DFT results

formula; space group; system; method; remark; energy of formation [eV]
MgZn3O4; Pm-3m; point defect V_{O} (q = 0) (next to 2 Mg and 4 Zn), 32-atom host supercell, chemical potentials taken from the elemental phases; DFT (PBEsol); -; 4.8
Ru3IrO8; C2/m; point defect B_{i} (q = 0), 24-atom host supercell, chemical potentials taken from the elemental phases; SevenNet-0 (machine-learned potential); -; -2.0
Pt4S3Se3Te2; Pm; neutral Se vacancy (site 2 of 3), 24-atom cell, from the pure elements; SevenNet-l3i5 (machine-learned potential); doubtful: it includes the strain energy of another functional's geometry; 1.0
AlSb; P3m1; point defect Al_{Sb} (q = 0), +1% biaxial (0001) strain, 36-atom supercell, Al-rich conditions; DFT (PBE); -; 2.0